Simulation summary

tetragonal Rb₅CuO₂Te (space group P4/mmm, #123) was studied in GGA-PBEsol, where its strong optical absorption onset E_onset at 10 μm⁻¹ equals 2.697 eV, its reflectance R at λ = 589 nm equals 14.78 %, its index of refraction n for 589 nm light equals 2.249, its optical extinction coefficient at a wavelength of 589 nm equals 0.023, its index of refraction n for 193 nm light equals 0.968 and its optical extinction coefficient at a wavelength of 193 nm equals 1.046.
orthorhombic SnPbGe₄Si₁₀ (space group Amm2, #38) was studied in r²SCAN, where its strong optical absorption onset E_onset at 10 μm⁻¹ equals 2.032 eV, its reflectance R at λ = 589 nm equals 43.88 %, its index of refraction n for 589 nm light equals 4.849, its optical extinction coefficient at a wavelength of 589 nm equals 0.596, its index of refraction n for 193 nm light equals 0.936 and its optical extinction coefficient at a wavelength of 193 nm equals 2.586.
Within DD-r2SCANH, monoclinic calcium aluminum oxide CaAl₂O₄ (space group P2₁/m, #11) is found to have a strong optical absorption onset E_onset at 10 μm⁻¹ of 8.987 eV, a reflectance R at λ = 589 nm of 5.944 %, an index of refraction n for 589 nm light of 1.645, an optical extinction coefficient at a wavelength of 589 nm of 0.000, an index of refraction n for 193 nm light of 1.761 and an optical extinction coefficient at a wavelength of 193 nm of 0.000. As measured, CaAl2O4 (P21/c) has a refractive index of 1.643 (at 589 nm).
monoclinic Sn₄Hg₂S₃Te₃ (space group Pm, #6) was studied in r²SCAN, where its strong optical absorption onset E_onset at 10 μm⁻¹ equals 1.276 eV, its reflectance R at λ = 589 nm equals 48.66 %, its index of refraction n for 589 nm light equals 3.865, its optical extinction coefficient at a wavelength of 589 nm equals 2.538, its index of refraction n for 193 nm light equals 1.335 and its optical extinction coefficient at a wavelength of 193 nm equals 1.774.
triclinic SnGeSe₂Te₂ (space group P1, #1) was studied in evGW0@PBEsol, where its strong optical absorption onset E_onset at 10 μm⁻¹ equals 1.857 eV, its reflectance R at λ = 589 nm equals 40.87 %, its index of refraction n for 589 nm light equals 4.292, its optical extinction coefficient at a wavelength of 589 nm equals 1.016, its index of refraction n for 193 nm light equals 1.630 and its optical extinction coefficient at a wavelength of 193 nm equals 2.200.
Within GGA-PBEsol, tetragonal intermetallic RuAl₃ (space group P4₂/mnm, #136) is found to have a strong optical absorption onset E_onset at 10 μm⁻¹ of 1.029 eV, a reflectance R at λ = 589 nm of 44.64 %, an index of refraction n for 193 nm light of 1.272 and an optical extinction coefficient at a wavelength of 193 nm of 2.577.
monoclinic CaH₄O₂BrCl (space group Cm, #8) was studied in r2SCAN0, where its strong optical absorption onset E_onset at 10 μm⁻¹ equals 7.853 eV, its reflectance R at λ = 589 nm equals 4.604 %, its index of refraction n for 589 nm light equals 1.546, its optical extinction coefficient at a wavelength of 589 nm equals 0.000, its index of refraction n for 193 nm light equals 1.738 and its optical extinction coefficient at a wavelength of 193 nm equals 0.000.
Within GGA-PBEsol, S at the O position (next to 2 H and 1 Se) in monoclinic CaH₄SeO₆ (space group C2/c, #15) (on 1 of 12 sublattice sites) is found to have a strong optical absorption onset E_onset at 10 μm⁻¹ of 4.497 eV, a reflectance R at λ = 589 nm of 9.583 %, an index of refraction n for 589 nm light of 1.897, an optical extinction coefficient at a wavelength of 589 nm of 0.000, an index of refraction n for 193 nm light of 1.964 and an optical extinction coefficient at a wavelength of 193 nm of 0.530.
triclinic Cu₄Ge₂Te₃Se₃ (space group P1, #1) was studied in HLE16, where its strong optical absorption onset E_onset at 10 μm⁻¹ equals 1.045 eV, its reflectance R at λ = 589 nm equals 31.53 %, its index of refraction n for 589 nm light equals 2.935, its optical extinction coefficient at a wavelength of 589 nm equals 1.289, its index of refraction n for 193 nm light equals 1.928 and its optical extinction coefficient at a wavelength of 193 nm equals 1.524.
monoclinic Na₂Sb₂SeS₃ (space group Pm, #6) was studied in CAM-B3LYP, where its strong optical absorption onset E_onset at 10 μm⁻¹ equals 4.681 eV, its reflectance R at λ = 589 nm equals 20.03 %, its index of refraction n for 589 nm light equals 2.620, its optical extinction coefficient at a wavelength of 589 nm equals 0.000, its index of refraction n for 193 nm light equals 3.471 and its optical extinction coefficient at a wavelength of 193 nm equals 2.334.
Within mBJ, trigonal strontium bismuth oxide SrBi₂O₆ (space group P-31m, #162) is found to have a strong optical absorption onset E_onset at 10 μm⁻¹ of 3.467 eV, a reflectance R at λ = 589 nm of 11.06 %, an index of refraction n for 589 nm light of 1.996, an optical extinction coefficient at a wavelength of 589 nm of 0.000, an index of refraction n for 193 nm light of 1.958 and an optical extinction coefficient at a wavelength of 193 nm of 0.632.
monoclinic Sn₄Ge₄SeSTe₆ (space group Pm, #6) was studied in r²SCAN, where its strong optical absorption onset E_onset at 10 μm⁻¹ equals 0.765 eV, its reflectance R at λ = 589 nm equals 71.95 %, its index of refraction n for 589 nm light equals 4.353, its optical extinction coefficient at a wavelength of 589 nm equals 5.782, its index of refraction n for 193 nm light equals 1.227 and its optical extinction coefficient at a wavelength of 193 nm equals 1.939.
Within MS-B86bl, Ni at the Mg position in tetragonal Mg₂GeO₄ (space group I4₁/amd, #141) (on 1 of 8 sublattice sites) is found to have a strong optical absorption onset E_onset at 10 μm⁻¹ of 4.164 eV, a reflectance R at λ = 589 nm of 9.582 %, an index of refraction n for 589 nm light of 1.897, an optical extinction coefficient at a wavelength of 589 nm of 0.000, an index of refraction n for 193 nm light of 1.901 and an optical extinction coefficient at a wavelength of 193 nm of 0.407.
Within optPBE-vdW, monoclinic barium molybdenum oxide BaMoO₄ (space group C2/c, #15) is found to have a strong optical absorption onset E_onset at 10 μm⁻¹ of 4.161 eV, a reflectance R at λ = 589 nm of 13.85 %, an index of refraction n for 589 nm light of 2.186, an optical extinction coefficient at a wavelength of 589 nm of 0.000, an index of refraction n for 193 nm light of 2.288 and an optical extinction coefficient at a wavelength of 193 nm of 0.760.
Within r2SCAN+D3(BJ), monoclinic hafnium titanium tin sulfide HfTiSnS₆ (space group Cm, #8) is found to have a strong optical absorption onset E_onset at 10 μm⁻¹ of 1.662 eV, a reflectance R at λ = 589 nm of 34.80 %, an index of refraction n for 589 nm light of 3.464, an optical extinction coefficient at a wavelength of 589 nm of 1.151, an index of refraction n for 193 nm light of 2.482 and an optical extinction coefficient at a wavelength of 193 nm of 1.773.
β-Mg₂Si was studied in MS-PBEl, where its strong optical absorption onset E_onset at 10 μm⁻¹ equals 2.353 eV, its reflectance R at λ = 589 nm equals 44.86 %, its index of refraction n for 589 nm light equals 5.057, its optical extinction coefficient at a wavelength of 589 nm equals 0.040 and its optical extinction coefficient at a wavelength of 193 nm equals 2.143. Experimentally, Mg2Si (Fm-3m) has a refractive index of 4 (at 550 nm, approximate value).
cubic Sb₄SiSe₈ (space group F-43m, #216) was studied in HSE, where its strong optical absorption onset E_onset at 10 μm⁻¹ equals 2.028 eV, its reflectance R at λ = 589 nm equals 36.60 %, its index of refraction n for 589 nm light equals 3.984, its optical extinction coefficient at a wavelength of 589 nm equals 0.546, its index of refraction n for 193 nm light equals 1.480 and its optical extinction coefficient at a wavelength of 193 nm equals 2.315.
rhombohedral Ba₃SiS₂O₃ (space group R3m, #160) was studied in HSE, where its strong optical absorption onset E_onset at 10 μm⁻¹ equals 4.513 eV, its reflectance R at λ = 589 nm equals 10.28 %, its index of refraction n for 589 nm light equals 1.944, its optical extinction coefficient at a wavelength of 589 nm equals 0.000, its index of refraction n for 193 nm light equals 2.204 and its optical extinction coefficient at a wavelength of 193 nm equals 0.638.
Within GGA-PBEsol, cubic Li₄HfTi₃Rh₄Pb₄ (space group P-43m, #215) is found to have a strong optical absorption onset E_onset at 10 μm⁻¹ of 1.418 eV, a reflectance R at λ = 589 nm of 59.20 %, an index of refraction n for 589 nm light of 4.848, an optical extinction coefficient at a wavelength of 589 nm of 3.650, an index of refraction n for 193 nm light of 1.250 and an optical extinction coefficient at a wavelength of 193 nm of 2.222.
Within r²SCAN, orthorhombic BeGeP₂ (space group Fdd2, #43) is found to have a strong optical absorption onset E_onset at 10 μm⁻¹ of 2.902 eV, a reflectance R at λ = 589 nm of 31.08 %, an index of refraction n for 589 nm light of 3.520, an optical extinction coefficient at a wavelength of 589 nm of 0.006, an index of refraction n for 193 nm light of 1.747 and an optical extinction coefficient at a wavelength of 193 nm of 2.962.
monoclinic Cd₂Zn₄S₃Se₃ (space group Cm, #8) was studied in GGA-PBEsol, where its strong optical absorption onset E_onset at 10 μm⁻¹ equals 2.770 eV, its reflectance R at λ = 589 nm equals 23.84 %, its index of refraction n for 589 nm light equals 2.877, its optical extinction coefficient at a wavelength of 589 nm equals 0.279, its index of refraction n for 193 nm light equals 1.896 and its optical extinction coefficient at a wavelength of 193 nm equals 2.029.
Within GGA-PBEsol, orthorhombic potassium thallium silver hydride KTl₂AgH₄ (space group Imm2, #44) is found to have a strong optical absorption onset E_onset at 10 μm⁻¹ of 1.834 eV, a reflectance R at λ = 589 nm of 36.90 %, an optical extinction coefficient at a wavelength of 589 nm of 0.729, an index of refraction n for 193 nm light of 1.116 and an optical extinction coefficient at a wavelength of 193 nm of 1.258.
orthorhombic tin zinc oxide Sn₂ZnO₃ (space group Pmn2₁, #31) was studied in HSE, where its strong optical absorption onset E_onset at 10 μm⁻¹ equals 2.555 eV, its reflectance R at λ = 589 nm equals 19.29 %, its index of refraction n for 589 nm light equals 2.567, its optical extinction coefficient at a wavelength of 589 nm equals 0.004, its index of refraction n for 193 nm light equals 1.496 and its optical extinction coefficient at a wavelength of 193 nm equals 0.802.
triclinic gallium aluminum indium nitride Ga₂Al₃InN₆ (space group P1, #1) was studied in GGA-PBEsol, where its strong optical absorption onset E_onset at 10 μm⁻¹ equals 3.615 eV, its reflectance R at λ = 589 nm equals 19.66 %, its index of refraction n for 589 nm light equals 2.593, its optical extinction coefficient at a wavelength of 589 nm equals 0.010, its index of refraction n for 193 nm light equals 2.711 and its optical extinction coefficient at a wavelength of 193 nm equals 1.527.
orthorhombic ordered In₀.₂Ga₀.₈Sb (space group Imm2, #44) was studied in GW (G₀W₀@r2SCAN), where its strong optical absorption onset E_onset at 10 μm⁻¹ equals 1.973 eV, its reflectance R at λ = 589 nm equals 42.71 %, its index of refraction n for 193 nm light equals 0.987 and its optical extinction coefficient at a wavelength of 193 nm equals 2.586.
Within GGA-PBEsol, zinc-blende BP is found to have a strong optical absorption onset E_onset at 10 μm⁻¹ of 3.440 eV, a reflectance R at λ = 589 nm of 28.86 %, an index of refraction n for 589 nm light of 3.321, an optical extinction coefficient at a wavelength of 589 nm of 0.000, an index of refraction n for 193 nm light of 2.569 and an optical extinction coefficient at a wavelength of 193 nm of 3.889. In experiments on it, the refractive index is 3 (at 632.8 nm, 298 K, Brewster angle).